formula; symmetry; theory; result
ZrPt₆Sn; P4/mmm; r²SCAN; "nearest-neighbour Pt–Pt distance 2.82 Å; closest Zr–Pt contact distance 2.82 Å; closest Pt–Sn contact distance 2.84 Å"
HfAgGe₂; P4/nmm; r²SCAN; "nearest-neighbour Ag–Ag distance 2.72 Å; nearest-neighbour Ge–Ge distance 2.72 Å; closest Ag–Ge contact distance 2.76 Å; closest Hf–Ge contact distance 2.80 Å"
Ba2In2As3; C2/m; r2SCAN+rVV10; "closest In–As contact distance 2.60 Å; closest Ba–As contact distance 3.26 Å"
Hf₂I₃Br₃; P6̄2m; r2SCAN+rVV10; "closest Hf–Br contact distance 2.70 Å; closest Hf–I contact distance 2.86 Å"
Ca2Fe2O7; Fd-3m; r2SCAN+U; "closest Fe–O contact distance 1.89 Å; closest Ca–O contact distance 2.15 Å"
Mn4ZnInN2; P-6m2; r²SCAN; "closest Mn–N contact distance 2.06 Å; closest Mn–Zn contact distance 2.74 Å; closest Mn–In contact distance 2.96 Å"
MnSb₄SeS₆; C2/m; r2SCAN+rVV10; "closest Mn–S contact distance 2.45 Å; closest Sb–S contact distance 2.49 Å; closest Sb–Se contact distance 2.81 Å"
Ba₄Pu₃O₁₀; C2/m; r2SCAN+U; "closest Pu–O contact distance 2.21 Å; closest Ba–O contact distance 2.53 Å"
CaV2(P2O7)2; P-1; r2SCAN+U; "closest P–O contact distance 1.49 Å; closest V–O contact distance 1.94 Å; closest Ca–O contact distance 2.39 Å"
La₄RuCu; C2/c; r²SCAN; "closest La–Ru contact distance 2.78 Å; closest La–Cu contact distance 3.12 Å"
Ca₃ScGa₄; P4/mmm; r²SCAN; "closest Sc–Ga contact distance 2.91 Å; closest Ca–Ga contact distance 3.13 Å"
BaCrPdAs₂; I4̄m2; r²SCAN; "closest Cr–As contact distance 2.51 Å; closest Pd–As contact distance 2.51 Å; closest Ba–As contact distance 3.47 Å"
Ag₉O₂F₁₄; P1; r2SCAN+rVV10; "closest Ag–O contact distance 2.05 Å; closest Ag–F contact distance 2.07 Å"
Fe₅Ir₃; Cmmm; r²SCAN; "nearest-neighbour Fe–Fe distance 2.55 Å; closest Fe–Ir contact distance 2.56 Å"
Ca₅B₃N₆; Im3̄m; r²SCAN; "closest B–N contact distance 1.34 Å; closest Ca–N contact distance 2.33 Å"
K2NaScBi2; Ibam; r2SCAN+rVV10; "closest Sc–Bi contact distance 2.94 Å; closest Na–Bi contact distance 3.21 Å; closest K–Bi contact distance 3.60 Å"
Zr₃Rh₂PdAl₃; P6̄2m; r²SCAN; "closest Pd–Al contact distance 2.55 Å; closest Rh–Al contact distance 2.71 Å; closest Zr–Rh contact distance 2.79 Å"
Y₂Pt₄CuSi₃; P4̄m2; r²SCAN; "closest Pt–Si contact distance 2.32 Å; closest Pt–Cu contact distance 2.46 Å; closest Y–Pt contact distance 3.14 Å"
CaMg₂MoN₄; Pmn2₁; r²SCAN; "closest Mo–N contact distance 1.85 Å; closest Mg–N contact distance 2.08 Å; closest Ca–N contact distance 2.33 Å"
MgTi₂MnRh₂Al₂; P4̄m2; r²SCAN; "closest Ti–Mn contact distance 2.65 Å; closest Ti–Rh contact distance 2.65 Å; closest Mn–Al contact distance 2.66 Å; closest Rh–Al contact distance 2.66 Å; closest Mg–Al contact distance 2.70 Å"
Rb₃Mg₂Cl₇; I4/mmm; r2SCAN+rVV10; "closest Mg–Cl contact distance 2.47 Å; closest Rb–Cl contact distance 3.24 Å"
K₂LiIrH₆; P3̄m1; r²SCAN; "closest Ir–H contact distance 1.68 Å; closest Li–H contact distance 2.02 Å; closest K–H contact distance 2.81 Å"
GdPo; P6̄m2; r2SCAN+rVV10; closest Gd–Po contact distance 3.21 Å
TaZn₂Ga₄; I4/mmm; r²SCAN; "closest Ta–Ga contact distance 2.73 Å; closest Zn–Ga contact distance 2.73 Å"